We ran PET-OMAD-S (machine-learned potential) on a (112̄0) slab of ordered Hg₀.₅Zn₀.₅Se₀.₅Te₀.₅ (P3m1, no. 156) (4.3 Å thick film) and found that its surface formation energy is 0.12 J m-2.

In experiments on Sn (A5, I41/amd), the work function is 4.31 eV (photoelectric). When a (110) slab of β-tin (6.3 Å thick film) is calculated with PBE, the electron work function is 4.03 eV.

We ran r2SCAN on the point defect V_Si× in Si₄GeC₃ (P4̄3m, no. 215) (cell size N_atoms = 32) and found that its density of states N(E) averaged over approximately EF ± 0.4 eV is 0.108 states/eV per atom.

We ran PBE on Ag substituting for Li in LiTi2O4 (I41/amd) (1 in 4) and found that its density of states N(E) averaged over approximately EF ± 0.4 eV is 0.366 states/eV per atom.

We ran LAK on a (010) slab of CsHClF (Ima2, no. 46) (3.4 Å thick film) and found that its electron affinity χ is 1.20 eV.

When the point defect V_Sn× (site 2 of 2) in ordered Sn₀.₇₅Si₀.₂₅O₂ (C2/m, no. 12) (cell size N_atoms = 36) is calculated with r2SCAN, the total spin moment ms of the cell is 4 μB and the maximum site-projected spin moment is 0.555 μB.

When Li2Sb2SeS3 (Pm) is calculated with PET-OMat-S (machine-learned potential), the formation enthalpy is -0.64 eV/atom.

We ran rev-vdW-DF2 on the point defect V_N× in ScCu₂N₂I (P6̄m2, no. 187) (cell size N_atoms = 24) and found that its density of states N(E) averaged over approximately EF ± 0.4 eV is 0.480 states/eV per atom.

When Sn₃PbGe₄Si₄ (Cm, no. 8) is calculated with r2SCAN, the formation enthalpy is 0.13 eV/atom.

We ran PBEsol on Ir4Mn3Al (Im-3m) and found that its density of states N(E) averaged over approximately EF ± 0.4 eV is 0.611 states/eV per atom, its spin polarization near the Fermi level is 65.53 % and its maximum site-projected spin moment is 3.300 μB.

We ran PBEsol on SiGe₂N₄ (P2₁/m, no. 11) and found that its Si–neighbour distance averaged over the 4 closest atoms is 1.749 angstrom and its Ge–neighbour distance averaged over the 4 closest atoms is 1.836 angstrom.

When the point defect V_Mo× (next to 3 Se and 3 Te) in ordered MoS₀.₅SeTe₀.₅ (P3m1, no. 156) (+1.6% biaxial strain in the (0001) plane, 24-atom supercell) is calculated with r2SCAN+rVV10 (remark: doubtful: the moment doesn't fit the electron count, so bands are partly filled on this k-mesh), the total spin moment ms of the cell is 0.750 μB and the maximum site-projected spin moment is 0.090 μB.